DFT results

PdAg2, (001) film, about 9 Å thick ({110} on the underlying cubic axes), with Cu for the outermost Ag by RPBE => WF 4.28 eV
In1 Sb1 Se3, nanosheet by r2SCAN meta-GGA => a 4.019 Å, thickness between the outermost atoms 6.552 Å